Calculated properties

1. amorphous SiO$_2$ terminated with free OH groups at 1.4 per nm², etch step (*O)2Si(OH)2 + H2O(g) → (*O)Si(OH)3 + *OH (H2O breaking the Si-O back bond; once the site has reacted with 1 H2O), Si site, reactant r(Si-O) = 1.61, 1.62, 1.63, 1.63 Å, rupture of the 1.63 Å bond, A$_{cell}$ = 1.45 nm²: r2SCAN+rVV10 (remark: one patch of a glass that a learned potential made; one site of one small amorphous model; the surface is metastable, as it has a lower form; charges from the smooth valence density) total Bader charge of the atoms that came from the gas (at the transition state) -0.03 e, total Bader charge of the atoms that came from the gas (with the products adsorbed) -0.09 e
2. a single Pb adatom on Si(100)-(2×1), with one H on each dimer atom: rev-vdW-DF2 (remark: the same calculation in r2SCAN+rVV10 missed its lab check on barriers; the saddle is unconfirmed; assumes that the spin changes freely along the path) hopping diffusion barrier in the easiest direction 1.512 eV
3. gaseous SnH2(thf), name: dihydrido(tetrahydrofuran)tin: binary-encounter-Bethe (BEB) theory on G0W0 levels//ωB97X-D3(BJ) (remark: not checked against measurements) total electron-impact ionization cross section at 50 eV 17.6 Å², total electron-impact ionization cross section at 70 eV 18.1 Å², total electron-impact ionization cross section at 100 eV 17.2 Å², total electron-impact ionization cross section at 200 eV 13.3 Å², total electron-impact ionization cross section at 500 eV 7.64 Å², total electron-impact ionization cross section at 1000 eV 4.60 Å²
4. gas-phase dissociation Ge(OH)(iPr-amd)⁻ (rearranged) → Ge(iPr-amd)⁻ (rearranged) + OH, iPr-amd: N,N'-diisopropylacetamidinato: ωB97M-V//ωB97X-D3(BJ) (remark: not checked against measurements; the ion is at best metastable; a dipole-bound anion wouldn't show in this basis) dissociation energy at 0 K 3.97 eV
5. monoclinic (P21/c) Hf0.5Zr0.5O2 with Mg on 6.25% of the cation sites and Ta on 12.5% of the cation sites, stress-free, one quasi-random Hf13Zr13Ta4Mg2O64 cell: r2SCAN+rVV10 (remark: not checked against measurements) mean optical permittivity 4.75
6. the reaction Si3H8* → SiH3SiHSiH3* + H* on Co/Si-terminated CoSi(100) precovered with 3.4 CH2CHCH2 per nm², 1.17 nm² cell: r2SCAN+rVV10//rev-vdW-DF2 (remark: the same calculation in rev-vdW-DF2 missed its lab check on clean surfaces' barriers; the layer rearranges into a higher form than its reference, and a lower one may exist; the slab's lower magnetic state isn't used) reverse activation barrier from the separately adsorbed products 0.19 eV, energy of the transition state relative to the gas-phase reactant -1.64 eV
7. GaF$_3$(01-12) with a single GaF$_3$ unit added, reaction Ga* + 3 F* + TMEDA(g) → GaF3(TMEDA)(g) (TMEDA = tetramethylethylenediamine) at the added Ga atom (originally bonded to 6 F), 2.01 nm² supercell: HSE06-D3(BJ)//r2SCAN+rVV10 (remark: not checked against measurements) overall reaction energy per atom removed 0.38 eV
8. the reaction SiH2I2* → SiH2I* + I* on Ni/Si-terminated NiSi(111) precovered with 6.9 Cl per nm², 1.16 nm² cell: r2SCAN+rVV10//rev-vdW-DF2 (remark: not checked against measurements; it may split as it lands) reaction energy (each species adsorbed separately) -0.52 eV
9. α-In$_2$Se$_3$-type monolayer Ga$_2$S$_2$Se (S-Ga-S-Ga-Se, bottom to top), polar form = fourfold metal below, reversed form = fourfold metal above, evaluated at the polar form's lattice: PBEsol with spin-orbit coupling (remark: not checked against measurements) valence band maximum relative to the vacuum above (at 0.32 of the way from Γ to M) -5.247 eV, conduction band minimum relative to the vacuum above (at 0.92 of the way from Γ to M) -3.378 eV
10. WO$_3$(001) (monoclinic, clean surface), ordered monolayer of the phosphonic acid C11H23O3P (R-PO(OH)2 → RPO3H* + H*, R = undec-10-enyl, H* on a surface anion), coverage 1.84 molecules nm⁻², 1 per surface cell: rev-vdW-DF2 (remark: not checked against measurements; protons moved, so the layer isn't quite the equation's product) reaction energy per molecule (from the uncoated surface and the gas, negative if favourable) -2.72 eV, reaction energy per area (from the uncoated surface and the gas, negative if favourable) -5.0 eV/nm²
11. interstitial Si inside the layer of free-standing monolayer WSi$_2$N$_4$: HSE06 (remark: the same atoms are lower as another defect; not checked against measurements) formation energy when neutral (from diamond-structure Si) 8.83 eV
12. a-GaZnO (Ga:Zn = 1:1), Ga atom (neighbours O at 1.86, 1.89, 1.91, 1.91 and 2.28 Å; nearest metal Zn at 2.99 Å; 2.0 Å from the defect) at an O vacancy (charge +2; the missing O was bonded to 2 Ga and 1 Zn; nearest metals Zn at 1.8 Å, Ga at 2.0 Å, Ga at 2.4 Å, Ga at 3.0 Å and Zn at 3.2 Å): LAK ΔSCF on r2SCAN geometries (remark: not checked against measurements; a learned potential made the glass; without the cell's charged background, about 0.2 eV higher per unit of positive charge) core-level Ga 2p binding-energy shift (relative to its element's mean in the defect-free film) 0.43 eV
13. alpha-AlF$_3$ (01-12) slab with one surplus AlF$_3$ formula unit on the surface, ligand transfer F* + GeCl4 → Cl* + GeFCl3, which hands Cl to the added Al atom (originally bonded to 5 F), 1.92 nm² supercell: rev-vdW-DF2//r2SCAN+rVV10 (remark: r2SCAN+rVV10 missed its lab check on barriers; a higher saddle may lie on the way; a lower path may exist; the barrier may be largely the molecule's release from another site) activation barrier (from the adsorbed state) 1.19 eV, transition-state energy (relative to the separated reactants) 0.66 eV, reverse barrier (from the adsorbed products) 0.36 eV
14. amorphous phase of In-Ga-Zn-O with 1:4:1 cation stoichiometry, Ga atom (with a share of the trapped electrons; neighbours O at 1.92, 2.01, 2.04 and 2.11 Å; nearest metal Zn at 2.73 Å; 1.56 Å from the defect) at an O vacancy (charge 0; the missing O was bonded to 2 Ga and 1 Zn; nearest metals Ga at 1.6 Å, Zn at 1.7 Å, Ga at 2.2 Å, Ga at 2.6 Å and In at 3.3 Å): r2SCAN (remark: a learned potential made the glass) gain of s electrons in the atom's sphere (relative to the same atom without the defect) 0.12
15. protolytic elimination of HI from TaI$_5$ + CH$_3$SH to form Ta(CH$_3$S)I$_4$ in the gas phase: PW6B95-D3(BJ)//ωB97X-D3(BJ) (remark: the same calculation in ωB97M-V missed its lab check on activation energies; the saddle lies below the separated products) activation enthalpy at 298 K (from separated reactants, singlet path) 7.8 kJ/mol
16. neutral Si–O bond hydrolysis in SiF$_3$–OSiH$_3$ (SiO$_2$ cluster model) in water, pure water, 2 explicit water molecules added, via the associative pathway: B3LYP-D4/C-PCM (remark: this method missed its lab check) Gibbs energy rise at 25 °C (between the two points that set ωB97M-V's barrier) 34.4 kJ/mol
17. gaseous InF3(OMe2), name: (dimethyl ether)trifluoroindium: G0W0@ωB97X-D3(BJ)//ωB97X-D3(BJ) binding energy of occupied level 1 (counted from the highest, with levels of like energy grouped) 12.5 eV
18. a-InZnO (In:Zn = 1:2), O atom (bonded to 4 Zn; 3.43 Å from the defect) at an O vacancy (charge +2; the missing O was bonded to 1 In and 3 Zn; nearest metals Zn at 1.9 Å, Zn at 2.3 Å, In at 2.3 Å, Zn at 2.6 Å and Zn at 2.9 Å): r2SCAN (remark: not checked against measurements; a learned potential made the glass; without the cell's charged background, about 0.2 eV higher per unit of positive charge; with the core hole its sign may differ) initial-state O 1s binding-energy shift (relative to its element's mean in the defect-free film) 0.05 eV, initial-state O 1s binding-energy shift (relative to the same atom without the defect) -0.07 eV
19. BaF2(111), ligand transfer F* + Hacac → acac* + HF, which hands acac to a top Ba atom (originally bonded to 7 F), 1.48 nm² cell: rev-vdW-DF2//r2SCAN+rVV10 (remark: r2SCAN+rVV10 missed its lab check on barriers; a lower path may exist) activation barrier (from the adsorbed state) 0.85 eV, transition-state energy (relative to the separated reactants) 0.15 eV, reverse barrier (from the adsorbed products) 0.48 eV, overall barrier (largest rise from any state to a later one, desorption included) 1.09 eV
20. amorphous HfO$_2$ slab bearing 6.7 OH per square nanometer of surface, band of the O-H stretch of weakly hydrogen-bonded OH bonded to two Hf (one mode per cell) at the reacting site after the step O-H* + SiMe3(NMe2) → O-SiMe3* + HNMe2, 1.2 nm² surface cell: rev-vdW-DF2 (remark: not checked against measurements; one small patch, and a learned potential made the glass; the product may have lower forms) infrared intensity (per cell, field normal to the surface) 110 km/mol
21. zinc-blende ZnS (space group #216), $\mathrm{C_{i}}$: DD-RSH-CAM (remark: a lower state may be missing; this method missed its lab check on levels) emission width at 300 K (electron capture at charge +1) 0.52 eV
22. Ti$_3$SiC$_2$ (space group #194), V_C–O complex: RPBE on rescaled r2SCAN geometries (remark: not checked against measurements; the lowest interstitial has a host atom off its site, which may take a high barrier to reach) log10 of the vacancies per host atom needed to trap half of the O (100 °C) -41.4, log10 of the vacancies per host atom needed to trap half of the O (400 °C) -22.9, log10 of the vacancies per host atom needed to trap half of the O (800 °C) -14.3
23. 4H-SiC, $\mathrm{Be_{Si}}$-$\mathrm{Mg_{Si}}$ associate, 4H polytype, charge 0, spin 1, on the hexagonal site of Si and the hexagonal site of Si, about C1 symmetry, nucleus: C with 3 Si at 1.85 to 1.87 Å and 1 Mg at 2.13 Å, with the most spin, mean of 2 alike: HSE06 (remark: may be spin-contaminated) isotropic ¹³C hyperfine coupling a 20.0 MHz, axial ¹³C hyperfine coupling b (A∥ = a + 2b) 22.4 MHz, net spin on the atom (in its Voronoi cell) 0.479 electrons, net s spin on the atom (in its PAW sphere) 0.014 electrons, net p spin on the atom (in its PAW sphere) 0.260 electrons
24. reaction Ru(CH3)Cp(CO)2* + O* → Ru(cyclo[CCHCHCHCH])(CH3)(CO)2* + OH* on Ru(0001) precovered with 10.1 O per nm², supercell area of 1.59 nm²: optB88-vdW//rev-vdW-DF2 (remark: the same calculation in rev-vdW-DF2 missed its lab check on clean surfaces' barriers) activation barrier from the separately adsorbed reactants 1.20 eV
25. initially bare GaN(10-10), after adsorbing 1.0 HBr per nm², reaction HBr(g) → HBr(surface, split or whole), 0.99 nm² cell: rev-vdW-DF2//r2SCAN+rVV10 (remark: not checked against measurements) mean reaction energy (from zero up to this coverage) -3.00 eV
26. (0001) face of β-Si$_3$N$_4$ bearing 6.0 NH$_2$ and 6.0 NH per 100 Å², reaction N-Si(SiCl3)(NH2)2* + NH3 → N-Si(NH2)3* + SiHCl3 (co-reactant's ligand exchange; following N-H* + Si2Cl6 → N-Si(SiCl3)Cl2* + HCl and then N-Si(SiCl3)Cl2* + NH3 → N-Si(SiCl3)Cl(NH2)* + HCl and then N-Si(SiCl3)Cl(NH2)* + NH3 → N-Si(SiCl3)(NH2)2* + HCl; the grafted Si is bonded to one NH of the surface; SiCl3 = trichlorosilyl), cell area 1.50 nm²: transition-state theory on HSE06-D3(BJ)//r2SCAN+rVV10 (remark: r2SCAN+rVV10 missed its lab check on barriers) log10 of the rate constant of crossing the barrier in s⁻¹ (from the adsorbed state, 300 °C) 4.5, log10 of the rate constant of crossing the barrier in s⁻¹ (from the adsorbed state, 400 °C) 5.4
27. zircon (ZrSiO$_4$), $\mathrm{La_{Zr}}$-$\mathrm{H_{i}}$ associate, charge 0, C1 symmetry, local vibrational mode: the 2nd highest of 4, a bend or wag of H across its bond to O: PBEsol at r2SCAN's lattice harmonic wavenumber (96-site cell, one k-point) 1247 cm-1
28. Al(CH3CH(CH2)CH3)2(hfac) adsorbed on Al/Cu-terminated η2-CuAl(001) (axes b < c < a), hfac: hexafluoroacetylacetonate: r2SCAN+rVV10//rev-vdW-DF2 (remark: the same calculation in rev-vdW-DF2 missed its lab check on binding energies) harmonic free energy of adsorption at 10 Pa (200 °C) -1.67 eV, harmonic free energy of adsorption at 10 Pa (300 °C) -1.34 eV, harmonic free energy of adsorption at 10 Pa (400 °C) -1.00 eV
29. bare GaP(110), etch step *GaF + HF(g) → *GaF-F + H (on 1 P) (HF splitting its H-F bond; once the site has reacted with 1 HF), 1.25 nm² cell: rev-vdW-DF2//r2SCAN+rVV10 (remark: not checked against measurements; other bonds change too; the product isn't quite the equation's) reverse barrier 1.27 eV
30. Si3N4 on the polar faces of Al0.25Ga0.75N, N atom (bonded to 1 H at 1.01 Å, 1 Al at 1.90 Å and 2 Ga at 1.95 Å; bonded to the added H; 1.5 Å into the Al0.25Ga0.75N from the interface at the metal face (0001) of Al0.25Ga0.75N) at interstitial H (charge +1; 1.4 Å into the Al0.25Ga0.75N from the interface at the metal face (0001) of Al0.25Ga0.75N) in a stack: HSE06 ΔSCF (remark: atoms' shifts narrowly missed their lab check; one small model of the interface) core-level N 1s binding-energy shift (relative to the mean line inside the Al0.25Ga0.75N without the defect) 1.20 eV
31. grain boundary diffusion of S along the Σ5 (310)[001] symmetric tilt grain boundary in fcc Ir: r2SCAN (remark: this method missed its lab check) segregation energy from its most stable site in bulk Ir (negative if bound) -2.05 eV
32. GaAs (space group #216), Ga vacancy sitting at the Ga core of the perfect 60° dislocation, Burgers vector 1/2⟨110⟩, line along ⟨110⟩, glide plane (111), core structure: glide set, with a 5/7 ring and a single period, one defect per 16.0 Å of line: HSE06 on r2SCAN geometries (remark: not checked against measurements) most stable charge state (at the core, Fermi level at mid-gap) -1 e, most stable charge state (in the bulk, Fermi level at mid-gap) -2 e, transition level above the bulk valence band (+3/+1, in the bulk) 0.19 eV, transition level above the bulk valence band (+1/-2, in the bulk) 0.51 eV, transition level above the bulk valence band (-2/-3, in the bulk) 0.71 eV